At the revTPSS level, Cd2AsBr (P-6m2, No. 187) shows a DOS within ~0.2 eV of EF of 0.225 states/eV per atom and a mean Fermi velocity ⟨vF⟩ of 4.150 10⁵ m/s.
According to optB88-vdW, ZnAg2SiSe4 (I-4, No. 82) has a theoretical Eg^dir of 0.696 eV.
Experimentally, unstrained SiC (cubic, F-43m) has a smallest direct gap of 6.0 eV (300 K). At the PBEsol level, 4H-SiC ((0001) biaxial strain, ε = -0.5%) shows a theoretical Eg^dir of 3.216 eV.
According to PBEsol, Zn3CdO4 (P4/mmm, No. 123) (remark: doubtful) has a DOS within ~0.2 eV of EF of 0.012 states/eV per atom.
Measurements on unstrained Ga2Se3 (β, Cc) find a band gap of 1.98 eV (300 K, electrical). At the HSE06@PBE level, beta-Ga2Se3 ((001) biaxial strain, ε = -1.5%) shows a theoretical Eg of 2.00 eV.
According to vdW-DF-cx, Ag3SCl (R3, No. 146) has a mean atomic volume of 21.3 Å³/atom.
When AlAs (F-43m) is measured, the band gap is 2.13 eV (indirect). According to HSE06@PBE, wurtzite AlAs (P63mc, No. 186) has a theoretical Eg of 2.36 eV.
According to PBEsol, Ge2Y2Te5 (P-3m1, No. 164) has a mean atomic volume of 29.9 Å³/atom.
According to PET-MAD-S 1.6 (machine-learned potential), ScLaSi2O7 (C2, No. 5) ((001) biaxial strain, ε = -3%) has a mean atomic volume of 12.4 Å³/atom.
At the rev-vdW-DF2 level, NiFeCl4 (C2/m, No. 12) (-0.8% axial strain in the [010] direction) shows a mean atomic volume of 20.0 Å³/atom.
At the SevenNet-l3i5 (machine-learned potential) level, In4O4TeSe (Cmmm, No. 65) shows a formation energy of -0.97 eV atom⁻¹.
At the PBE+U level, Zr2LaNaO6 (P4/mmm, No. 123) shows a theoretical Eg of 3.16 eV.